Calculated properties

RPBE on rescaled r2SCAN geometries run on tetragonal NbAl3 [I4/mmm, #139], one B atom captured by the Nb monovacancy, boron with 4 Al and 1 Nb in its coordination shell (remark: not checked against measurements; a site further from the vacancy may bind it more) finished: ZPE-uncorrected E_bind(B_i–vacancy) with attraction taken as positive = -0.28 eV, zero-point-corrected vacancy binding energy E_bind of interstitial B (ZPE from r2SCAN, positive when binding is favorable) = -0.24 eV
RPBE on rescaled r2SCAN geometries run on hexagonal Zr [P63/mmc, #194], bound vacancy–boron pair, B in 6-fold Zr coordination (remark: not checked against measurements; a site further from the vacancy may bind it more) finished: ZPE-uncorrected E_bind(B_i–vacancy) with attraction taken as positive = -0.03 eV, zero-point-corrected vacancy binding energy E_bind of interstitial B (ZPE from r2SCAN, positive when binding is favorable) = -0.03 eV